Task: estimate the HISS result for Ge on Si's site near the interface of SiO2 on Si0.5Ge0.5(001) strained to Si (5.8 Å into the amorphous SiO2 from interface 1, at a site bonded to 4 O) (remark: one site in one model; shallow levels aren't counted).
Answer: thermodynamically stable charge state for all Fermi levels in the Si0.5Ge0.5 gap 0.00 e